Computed values

r2SCAN+rVV10 predicts that the reaction RuCp2 → Ru(C5H5)* + C5H5* (opening one of the surface's Si-O bonds; RuCp2 = bis(cyclopentadienyl)ruthenium) on dehydrated a-SiO₂ (1.4 free OH nm⁻², strained and exposed Si) (1.45 nm² of surface per supercell) (remark: one patch of a glass that a learned potential made; the slab has a lower form) has a length of the new Ru-O bond in the product of 1.92 Å and a length of the new C-Si bond in the product of 1.87 Å.